DFT results

Cs2NiRhS4 (space group P2/c); DFT-r2SCAN; smallest first-neighbour distance of cesium: 3.327 Å; longest Cs–neighbour distance in the first coordination sphere: 3.743 Å
CsY5S8 (space group C2/m); DFT-r2SCAN; smallest first-neighbour distance of cesium: 3.686 Å; longest Cs–neighbour distance in the first coordination sphere: 4.163 Å
monoclinic Cd4Cs2KRbSb4 (space group C2/m, no. 12); DFT-r2SCAN; smallest first-neighbour distance of cesium: 4.065 Å; longest Cs–neighbour distance in the first coordination sphere: 4.127 Å
rhombohedral CsF6Pt (space group R-3m, no. 166), uniaxially strained by -3% along [1-100]; DFT-r2SCAN (remark: doubtful: the cells may differ in a second way, such as a distortion that only some of them made, so their differences needn't come from the stated change); smallest first-neighbour distance of cesium: 2.972 Å; longest Cs–neighbour distance in the first coordination sphere: 3.247 Å